Calculated properties

crystal; space group; theory; volume [Å3/atom]
ordered Ta0.5Nb0.5As0.25P0.75; C2; optB86b-vdW; 16.2
Ru5Co; P-3m1; MACE-MPA-0 (machine-learned potential); 13.5